When p-type conduction in cubic perovskite SrSnO3 is calculated with r²SCAN+SOC, the maximum S²σ/τ at room temperature is 31 ×10¹⁰ W/(m K² s), the maximum S²σ/τ at 600 K is 61 ×10¹⁰ W/(m K² s) and the maximum S²σ/τ at 900 K is 81 ×10¹⁰ W/(m K² s).